DFT results

PdAuIn$_2$ (P4/mmm)
functional: DFT-PBEsol
second-order elastic constant C$_{13}$: 111.5 GPa
second-order elastic constant C$_{33}$: 123.3 GPa
second-order elastic constant C$_{44}$: 29.30 GPa
ħω_p (directional average): 7.075 eV
intraband plasma frequency ω$_p$ (E ∥ ab): 7.252 eV
unscreened plasma frequency along c: 6.707 eV

K$_2$CdGeCl$_6$ (R3)
functional: DFT-PBEsol
second-order elastic constant C$_{13}$: 23.80 GPa
second-order elastic constant C$_{33}$: 30.33 GPa
second-order elastic constant C$_{44}$: 6.98 GPa
isotropic Poisson ratio (VRH): 0.383
longitudinal wave speed c$_L$ in a polycrystal: 3.701 km/s
speed of sound (shear waves, polycrystal): 1.612 km/s

SrIrZn$_2$ (R3m)
functional: DFT-PBEsol
second-order elastic constant C$_{13}$: 22.38 GPa
second-order elastic constant C$_{33}$: 95.06 GPa
second-order elastic constant C$_{44}$: 14.16 GPa
ħω_p (directional average): 4.006 eV
intraband plasma frequency ω$_p$ (E ∥ ab): 4.522 eV
unscreened plasma frequency along c: 2.691 eV

Nb$_2$MoRu (P4/mmm)
functional: DFT-r2SCAN
second-order elastic constant C$_{13}$: 143.8 GPa
second-order elastic constant C$_{33}$: 438.3 GPa
second-order elastic constant C$_{44}$: 82.69 GPa
isotropic Poisson ratio (VRH): 0.308
longitudinal wave speed c$_L$ in a polycrystal: 6.250 km/s
speed of sound (shear waves, polycrystal): 3.292 km/s